First-principles data

| Compound | Symmetry | System | Functional | Result |
|---|---|---|---|---|
| Tl3BiCl6 | P42/m | (110) surface, ending in half a plane of Tl over Cl | r²SCAN+rVV10 | theoretical electronic band gap of the surface 3.11 eV |
| wurtzite GaN | - | nearest-neighbor Zn<sub>Ga</sub>–Ge<sub>Ga</sub> pair | HSE06 | binding energy (Fermi energy at the valence band edge, positive means attraction) 0.18 eV; binding energy (Fermi energy at mid-gap, positive means attraction) 0.52 eV; binding energy (Fermi energy at the conduction band edge, positive means attraction) 0.52 eV; binding energy (neutral defects, positive means attraction) 3.38 eV |